{"formula": "gaseous TiCp(NH2)⁻", "case": "doublet, anion of: amido(cyclopentadienyl)titanium", "xc": "PBE0-D3(BJ)//ωB97X-D3(BJ)", "remark": "a ground state's spin is unsure; more diffuse functions might bind the anion more; the ion is at best metastable", "quartet-state electronic energy with respect to the doublet state [eV]": -0.12}
{"formula": "low-density a-InGaZnO4 (ρ = 5.24 g/cm³)", "case": "In atom (bonded to 6 O at 2.12 to 2.40 Å), defect-free, quenched sample 2", "xc": "r2SCAN meta-GGA", "remark": "such values missed their lab check, which had only other elements; a learned potential made the glass", "C_Q(¹¹⁵In) [MHz]": 231, "asymmetry parameter η of the electric field gradient tensor": 0.34}
{"formula": "bare W(100) surface", "case": "one impact of a neutral 15 eV He atom, incident along the normal, on a line that passes 1.41 Å from W at the top and 1.74 Å from W at the top, slab at 0 K", "xc": "r²SCAN molecular dynamics", "remark": "one trajectory, not a mean", "kinetic energy of the atoms remaining in or on the target in the last MD frame (103 fs) [eV]": 0.94, "ΔE_pot(t_end = 103 fs) [eV]": 0.93, "energy dissipated by the damping representing the surrounding solid by the end of the 103 fs run [eV]": 0.06}
{"formula": "amorphous SiOCN (hydrogen content 11 at.%, cell composition Si40O40N18C10H14)", "case": "one Cl2 molecule, at one cell's lowest site, centred 3.14 Å from the nearest atom of the undisturbed glass, closest contact Cl to H 2.40 Å", "xc": "rev-vdW-DF2 on r²SCAN+rVV10 geometries", "remark": "not checked against measurements; the glass is a bond-switching model; for the intact gas, which may also react with the glass", "insertion energy (from the gas phase, negative when bound) [eV]": -0.79}
{"formula": "reaction TaI5(g) + 7/3 [AlI3]2(g) + 7 H2(g) → Al3Ta(s) + 5/3 AlI3(g) + 14 HI(g)", "xc": "RPBE//rev-vdW-DF2", "remark": "this method missed its lab check, putting depositions too far uphill", "electronic contribution to the reaction energy [eV]": 11.42, "reaction free energy at 200 °C with each gas at 1 bar [eV]": 7.05, "reaction free energy at 300 °C with each gas at 1 bar [eV]": 6.25, "reaction free energy at 400 °C with each gas at 1 bar [eV]": 5.47}
{"formula": "interstitial H in amorphous In-Ga-O with an In/Ga atomic ratio of 1/2", "xc": "HISS", "remark": "a learned potential made the glass; not checked against measurements; in r2SCAN it would probably ionise first at some sites; a larger cell would probably lower r2SCAN's barrier at most sites", "σ over sites of the lowest single-hop barrier for metal-bonded H to hydroxyl, charge -1 [eV]": 0.55}
{"formula": "amorphous indium gallium zinc oxide with an atomic ratio of In:Ga:Zn = 2:1:1", "case": "Ga atom (bonded to 4 O; 2.80 Å from the defect) at an O vacancy holding two H (charge +2; as one H on metal and a hydroxyl; the missing O was bonded to 2 In and 2 Zn; nearest metals Zn at 1.9 Å, In at 2.2 Å, In at 2.2 Å, Zn at 2.6 Å and Zn at 3.5 Å)", "xc": "HSE06 on r²SCAN geometries", "remark": "such values missed their lab check; a learned potential made the glass", "⁷¹Ga quadrupole coupling C_Q (eQV_zz/h) [MHz]": -21.2}
{"formula": "fcc Ir bicrystal boundary of Σ3 asymmetric tilt type, (22-1)∥(001), tilt axis [1-10]", "xc": "r2SCAN meta-GGA", "shortest Ir–Ir interatomic distance [Å]": 2.59}
{"formula": "amorphous indium gallium zinc oxide with an atomic ratio of In:Ga:Zn = 4:1:1", "case": "In atom (bonded to 6 O; 3.63 Å from the defect) at an O vacancy holding two H (charge 0; as two H on metals; the missing O was bonded to 4 In; nearest metals In at 2.2 Å, In at 2.2 Å, In at 2.2 Å, In at 2.3 Å and In at 3.7 Å)", "xc": "r2SCAN meta-GGA", "remark": "not checked against measurements; a learned potential made the glass; includes a lasting rearrangement of the glass; with the core hole its sign may differ", "In 1s binding energy shift in the initial-state approximation, relative to the In mean in the pristine film [eV]": -0.36, "initial-state In 1s core-level binding energy shift relative to the same atom in the defect-free structure [eV]": 0.21}
{"formula": "β-Si3N4(0001) with 6.0 NH2 and 6.0 NH per nm²", "case": "band of the symmetric N-H stretch of weakly hydrogen-bonded NH2 bonded to Si (3 modes per cell) at the reacting site before the step N-H* + Si(nPr)Cl3 → N-Si(nPr)Cl2* + HCl, 1.5 nm² cell", "xc": "DFT (PBEsol)", "remark": "not checked against measurements; rough, from few k-points", "IR intensity per cell summed over both in-plane directions [km/mol]": 730}
{"formula": "unpassivated clean GaN(10-10) surface", "case": "reaction GeH4(g) → GeH3* + H* (dissociative adsorption; GeH3 goes to the N atom and H to the Ga atom) at two bonded surface atoms (bare Ga and bare N), 1.32 nm² cell", "xc": "HSE06-D3(BJ)//r²SCAN+rVV10", "remark": "r2SCAN+rVV10 missed its lab check on barriers", "ΔE‡ (from the adsorbed state) [eV]": 0.35, "ΔE_TS with reactants at infinite separation as reference [eV]": -0.19, "E_a,rev [eV]": 1.98, "maximum uphill energy along the reaction pathway, from any state to any later one [eV]": 0.35}
{"formula": "amorphous HfO2 with 6.7 OH per nm²", "case": "reaction MoCl5 → MoCl4* + Cl*, 1.19 nm² cell, gas at 10 Pa", "xc": "transition-state theory on rev-vdW-DF2//r²SCAN+rVV10", "remark": "this method missed its lab check on sticking probabilities; includes a rearrangement of the surface; one patch of a glass that a learned potential made; other bonds change too", "Arrhenius parameter E_a for the rate constant from the adsorbed state at 250 °C [eV]": 0.29, "log10 of the forward rate constant from the adsorbed state (s⁻¹) at 250 °C": 9.2}
{"formula": "grain boundary diffusion of Au along the Σ5 (210)[001] symmetric tilt grain boundary in fcc Cu", "xc": "r2SCAN meta-GGA", "remark": "this method missed its lab check", "Au_Cu–V_Cu pair migration barrier along [001] [eV]": 1.00, "Au_Cu–V_Cu pair migration barrier along [1-20] [eV]": 1.00, "E_m of the Au interstitial/interstitialcy along [001] [eV]": 1.29, "E_m of the Au interstitial/interstitialcy along [1-20] [eV]": 1.48}
{"formula": "gas-phase reaction AuMe(C2H4) → AuMe + C2H4", "xc": "a collision-limit estimate on r²SCAN-D4//PBE0-D3(BJ)", "remark": "not checked against measurements", "upper-bound log10 k(p→∞) at 200 °C, with k in s⁻¹": 3.5, "upper-bound log10 k(p→∞) at 300 °C, with k in s⁻¹": 5.8, "upper-bound log10 k(p→∞) at 400 °C, with k in s⁻¹": 7.4}
{"formula": "Ge-substituted HfO2 (monoclinic, P21/c) with a Ge cation fraction of 25%", "case": "stress-free, one quasi-random Hf24Ge8O64 cell", "xc": "DFT (PBEsol)", "remark": "not checked against measurements; the monoclinic phase is strongly distorted", "⟨ε_∞⟩": 4.93}
{"formula": "pristine Ru(0001)", "case": "surface Ru atom (bonded to 9 Ru, and to O and C of the adsorbate; level with the adsorbate-free surface's top heavy atom; one of 2 alike) beside intact adsorbed CoCp(CO)2, coverage 0.99 per nm²", "xc": "PBEsol ΔSCF on r²SCAN+rVV10 geometries", "remark": "its lab check passed, but had no case like this; at best metastable, as a reacted form is lower", "binding energy of the Ru 3d5/2 photoemission line (zero at the Fermi level, calibrated using one measured line) [eV]": 279.92, "ruthenium 3d5/2 core-electron binding energy shift (ΔCEBE) from the same level in the substrate [eV]": -0.08}
{"formula": "Ta-doped In2O3 (Ia-3, 9.5×10²⁰ cm⁻³, 3.12% of In sites substituted)", "case": "periodic array of neutral dopants, site beside 6 O, at the undoped r2SCAN lattice, site symmetry 2, no spin-orbit coupling", "xc": "HSE06 on r²SCAN geometries", "remark": "not checked against measurements", "calculated undoped host band gap [eV]": 2.587}
{"formula": "CH3CC* + O* → CH2CC* + OH* on Ni(111)", "xc": "harmonic transition-state theory on optB88-vdW//rev-vdW-DF2", "remark": "the same calculation in rev-vdW-DF2 missed its lab check on barriers", "log10(k_f/s⁻¹) at 200 °C, per site at unit coverages": 0.8, "log10(k_f/s⁻¹) at 300 °C, per site at unit coverages": 2.9, "log10(k_f/s⁻¹) at 400 °C, per site at unit coverages": 4.4, "common logarithm of the rate constant of the back reaction in s⁻¹ per site, at 300 °C and unit coverages": 6.4}
{"formula": "gas-phase reaction [SnF2]2 → 2 SnF2", "xc": "a collision-limit estimate on PBE0-D3(BJ)", "remark": "not checked against measurements", "upper-bound log10 k(p→∞) at 200 °C, with k in s⁻¹": 1.7, "upper-bound log10 k(p→∞) at 300 °C, with k in s⁻¹": 4.6, "upper-bound log10 k(p→∞) at 400 °C, with k in s⁻¹": 6.5}
{"formula": "gaseous CuH(dmap)", "case": "name: (1-dimethylamino-2-propoxo)hydridocopper", "xc": "ωB97M-V without VV10//ωB97X-D3(BJ)", "remark": "not checked against measurements", "isotropic static electronic polarizability [Å3]": 15.6}
{"formula": "hexagonal WC", "sg": "P-6m2, no. 187", "case": "freestanding (10-10) thin film (t = 1.77 nm), 14 atomic layers, unlike faces with the top one C-terminated, 300 K, current along [0001]", "xc": "r2SCAN meta-GGA", "remark": "not checked against measurements; magnetic here, unlike the bulk, perhaps spuriously; functionals differ widely on its moments; another spin state competes", "ballistic conductance per width G/W at -0.2 eV relative to the Fermi level [G₀/nm]": 11.5, "ballistic conductance per width G/W at -0.1 eV relative to the Fermi level [G₀/nm]": 11.0, "ballistic conductance per width G/W at +0.1 eV relative to the Fermi level [G₀/nm]": 10.0, "ballistic conductance per width G/W at +0.2 eV relative to the Fermi level [G₀/nm]": 10.3}
{"formula": "AlP", "sg": "F-43m", "case": "Lomer edge dislocation, Burgers vector 1/2⟨110⟩, line along ⟨110⟩, glide plane (001), core structure: 5/7 ring, dipole array with cores 19 Å apart", "xc": "HSE06 on r²SCAN geometries", "remark": "this method missed its lab check; the crystal between the cell's cores is strongly sheared", "E_HOMO − E_VBM(bulk) over both dislocation cores, with bulk E_g = 2.28 eV [eV]": 0.94, "E_LUMO − E_VBM(bulk), lowest over both cores (bulk E_g = 2.28 eV) [eV]": 2.06}
{"formula": "hydrogenated amorphous silicon nitride (SiN:H) with 20% H (modelled as Si44N62H26)", "case": "one He atom, at one cell's lowest site, centred 2.69 Å from the nearest atom of the undisturbed glass, closest contact He to H 2.69 Å, at rest", "xc": "r²SCAN+rVV10", "remark": "the glass is a bond-switching model", "maximum guest harmonic frequency in the frozen-host approximation [cm-1]": 70}
{"formula": "MoCl5 adsorbed on bare Si(100), with buckled dimers (p(2×2))", "case": "coverage 0.85 per nm², reacted: split into MoCl3 (on Si) and 2 × Cl (on Si), 2 Mo-Cl bonds opened", "xc": "RPBE-D3//r²SCAN+rVV10", "remark": "the same calculation in r2SCAN+rVV10 missed its lab check; other products may be lower", "E_ads for reactive adsorption from the gas phase (negative if exothermic) [eV]": -4.76}
{"formula": "amorphous oxide of Ga and Zn in the atomic ratio 2:1", "case": "Ga atom (neighbours O at 1.79, 1.86, 1.93 and 1.96 Å; nearest metal Ga at 3.11 Å; 3.97 Å from the defect) at an O vacancy holding one H (charge 0; as H on metal; the missing O was bonded to 2 Ga and 2 Zn; nearest metals Zn at 1.7 Å, Ga at 2.1 Å, Zn at 2.4 Å, Ga at 2.5 Å and Ga at 3.5 Å)", "xc": "LAK on r²SCAN geometries", "remark": "a learned potential made the glass; this form is never the stable one in HSE06", "s-orbital spin population in the atom's PAW sphere [electrons]": 0.005, "p component of the local spin magnetization in the PAW sphere [electrons]": 0.004, "d contribution to the atomic spin moment inside the PAW sphere [electrons]": 0.001}
{"formula": "zinc on the aluminum site near the interface of a-Al2O3 on a-InGaZn4O7", "case": "2.1 Å into the amorphous Al2O3 from interface 1, at a site bonded to 4 O", "xc": "HISS", "remark": "one site in one model; shallow levels aren't counted", "stable charge state q for any E_F in the a-InGaZn4O7 gap [e]": -1}
{"formula": "gas-phase reaction Al(CH3CH(CH3)O)Cl2 → Al(CH3)Cl2 + CH3CHO", "xc": "optB88-vdW//PBE0-D3(BJ)", "remark": "the same calculation in ωB97M-V missed its lab check on main-group barriers; the saddle lies below the separated products", "ΔH‡ at 298 K for one step [kJ mol⁻¹]": 125.2}
{"formula": "tetragonal V2H", "sg": "I41/amd, no. 141", "case": "r2SCAN structure", "xc": "LAK + Boltzmann transport with a constant relaxation time", "remark": "the same calculation in r2SCAN missed its lab check on Hall coefficients for a constant mean free path", "ordinary R_H (B ∥ a, B → 0, 295 K) [×10⁻¹⁰ m³/C]": 1.76, "low-field ordinary Hall coefficient R_H at 295 K for B ∥ c [×10⁻¹⁰ m³/C]": 0.934, "295 K ordinary Hall coeff. (low field, avg. over directions, − for electrons, + for holes) [×10⁻¹⁰ m³/C]": 1.49}
{"formula": "the reaction C2H2* → CHC* + H* on Ni/Si-terminated NiSi(111)", "xc": "optB88-vdW//rev-vdW-DF2", "remark": "the same calculation in rev-vdW-DF2 missed its lab check", "forward activation barrier from the adsorbed reactant [eV]": 1.90, "TS energy vs. gas-phase reactant [eV]": -0.82}
{"formula": "isolated La⁰–W⁰ atom pair", "case": "lowest electronic state found, relative to the separate atoms", "xc": "scalar-relativistic PBE0", "remark": "not checked against measurements", "pair potential V(r) at r = 0.4 Å [eV]": 8746.3, "pair potential V(r) at r = 0.45 Å [eV]": 6049.8, "pair potential V(r) at r = 0.5 Å [eV]": 4334.8, "pair potential V(r) at r = 0.6 Å [eV]": 2375.8, "pair potential V(r) at r = 0.7 Å [eV]": 1357.7, "pair potential V(r) at r = 0.8 Å [eV]": 803.4}
{"formula": "atomic F adsorbed on chlorinated rutile TiO2(110), with 2.6 terminal Cl and 2.6 bridging Cl per nm²", "case": "coverage 0.87 per nm²", "xc": "r²SCAN+rVV10", "remark": "a bond of the surface opens", "shortest bond from adsorbate F to surface Ti [Å]": 1.95}
{"formula": "wurtzite ZnO", "sg": "P63mc", "case": "Hf on Zn's site, charge +2, atom: Zn with 4 O at 1.93 to 2.09 Å, 3.3 Å from the defect", "xc": "r²SCAN ΔSCF", "remark": "such values missed their lab check, which had only other elements", "binding-energy shift of the Zn 2p photoemission peak from its position in the defect-free material [eV]": 1.04, "Zn 2p initial-state CLS vs. defect-free bulk [eV]": 1.07, "ΔE_B(Zn 2p) due to final-state effects (vs. the pristine host) [eV]": -0.03}